{"formula": "rhombohedral Ti₈Ta₆Al", "sg": "R3̄", "xc": "SG4", "remark": "doubtful: it includes the strain energy of another functional's geometry", "heat of formation [eV atom⁻¹]": 0.0}